Calculated properties

Cu2SeSO8 (Amm2) was studied in GGA-PBEsol (remark: doubtful: the cell and its end members may not have kept one structure), where its E_mix (ref. CuSeO4 and CuSO4, both Cmcm) equals 6.162 meV/atom.